## Sn2GeSi [Pmm2, #25]
LDA results
density of states within about 0.2 eV of the Fermi level: 0.038 states/eV per atom
shear modulus (Hill average): 38.44 GPa
Young's modulus (Hill average): 95.04 GPa
Poisson's ratio (Hill average): 0.236
Vickers hardness (empirical estimate): 5.804 GPa
longitudinal speed of sound in a polycrystal: 4.577 km/s

## ZrMo3Ge2 [I4mm]
PBEsol results
remark: doubtful: the cell is unstable against strain in DFT
elastic constant C11: 111.7 GPa
elastic constant C12: 143.7 GPa
elastic constant C13: 168.5 GPa
elastic constant C33: 309.8 GPa
elastic constant C44: 40.06 GPa